Calculated properties

1. monoclinic HfO2 in P2_1/c, O interstitial, +1 charge state, S = 1/2, symmetry close to C1: PBEsol on HSE06 geometries N↑ − N↓ summed over all Hf atoms -0.01 electrons, N↑ − N↓ summed over all O atoms 1.01 electrons
2. HfZrO4 in Pc, interstitial O next to interstitial O, polar orthorhombic phase, Hf and Zr in alternate (001) planes, charge +1, spin 1/2, about C1 symmetry: hybrid DFT (HSE06) (remark: this charge is never the stable one) N↑ − N↓ summed over all Hf atoms -0.01 electrons, N↑ − N↓ summed over all O atoms 1.01 electrons, N↑ − N↓ summed over all Zr atoms -0.01 electrons